{"formula": "LiSeAsS", "sg": "No. 8", "case": "(010) surface, film 7.9 angstroms in thickness", "xc": "HSEsol", "calculated direct band gap [eV]": 1.240}
{"formula": "alpha-silver metavanadate", "sg": "No. 15", "case": "(001) surface, film 7.9 angstroms in thickness", "xc": "HSE06", "E_vac − E_CBM [eV]": 4.4}
{"formula": "Fr2NaTlCl6", "sg": "No. 225", "case": "neutral thallium antisite on the francium site (TlFr), 40-atom cell, μi = μi(pure element)", "xc": "vdW-DF-cx", "remark": "doubtful: it includes the strain energy of another functional's geometry", "formation enthalpy [eV]": 2.6}
{"formula": "CaCu4Zn4", "sg": "No. 87", "case": "(101) surface, film 15.1 angstroms in thickness", "xc": "LDA", "remark": "doubtful: it includes the strain energy of another functional's geometry", "surface energy [J m-2]": 1.4}
{"formula": "ordered Ga0.25Al0.75As", "sg": "No. 156", "case": "neutral aluminum vacancy defect (VAl) (site 5 of 6), 64 atoms/cell", "xc": "PBEsol", "highest spin magnetic moment among all atomic sites [μB]": 0.237}
{"formula": "Sr5N2S2", "sg": "No. 12", "case": "(010) surface, film 7.3 angstroms in thickness", "xc": "LDA", "E_vac − E_CBM [eV]": 1.8}
{"formula": "ZnGa2SSe3", "sg": "No. 1", "case": "neutral selenium vacancy defect (VSe) (site 1 of 3), 35-atom cell, μi = μi(pure element)", "xc": "r²SCAN+rVV10", "formation enthalpy [eV]": 2.8}
{"formula": "AuTeH", "sg": "No. 2", "case": "neutral hydrogen vacancy defect (VH), 36 atoms/cell", "xc": "rVV10", "electronic density of states near the Fermi level (within about 0.4 eV) [states/eV per atom]": 0.182}
{"formula": "CoPtGe4", "sg": "No. 166", "case": "nickel incorporated on the platinum sublattice (NiPt), site fraction 1/4", "xc": "LDA", "remark": "doubtful: it includes the strain energy of another functional's geometry", "substitution energy [eV]": 0.4}
{"formula": "YSc4N5", "sg": "No. 12", "xc": "MACE-MPA-0 (machine-learned potential)", "formation energy per atom [eV atom⁻¹]": -1.9}
{"formula": "IrCoCuAl", "case": "slab cut parallel to the (110) plane, approximately 8 Å thick, with Ru on the outermost Al sites", "xc": "r2SCAN", "remark": "doubtful: the cell isn't fully relaxed", "WF [eV]": 5.1}
{"formula": "Mg3Ag4Al", "sg": "No. 139", "case": "calcium incorporated on the magnesium sublattice (CaMg) (14-fold site), site fraction 1/15", "xc": "r2SCAN", "substitution energy [eV]": 0.4}